Computed values

Task: estimate the r2SCAN result for Rb2Zn3F8 (C2/m).
Answer: E_form -2.7 eV atom⁻¹

Task: estimate the r2SCAN result for RbBaBiO₄ (I4mm, tetragonal).
Answer: energy separation between the two highest valence bands 0.04 eV

Task: estimate the r2SCAN+rVV10 result for In₂TaF₈ (P1̄, triclinic).
Answer: bulk resistivity times mean free path along the axis where the product is largest 444 ×10⁻¹⁶ Ω m²

Q: What does r2SCAN give for Y8P4Se3 (C2/m)?
A: The imaginary part of the interband dielectric function at 3 eV is 5.9 and the imaginary part of the interband dielectric function at 5 eV is 7.0.

Task: estimate the r2SCAN result for CaPt₂Al₃ (C2/m, monoclinic).
Answer: absorption cross section per unit volume of a small sphere in water from 400 to 700 nm 31 μm²/μm³ and absorption cross section per unit volume of a small sphere in water from 700 to 1350 nm 3.3 μm²/μm³

Q: What does r2SCAN give for BaZnSi (P63/mmc)?
A: The partial DOS of Ba 5d states at EF per eV and Ba atom is 0.33, the partial DOS of Zn 3d states at EF per eV and Zn atom is 0.007 and the partial DOS of Si 3p states at EF per eV and Si atom is 0.23.

Task: estimate the r2SCAN result for Au2CuGe (P4/mmm).
Answer: mean Bader effective charge QB of Au -0.41 e, mean Bader effective charge QB of Cu 0.38 e and mean Bader effective charge QB of Ge 0.43 e

Q: What does r2SCAN give for YPd₂In₅ (Immm, orthorhombic)?
A: The closest Pd–In contact distance is 2.67 Å and the closest Y–Pd contact distance is 3.19 Å.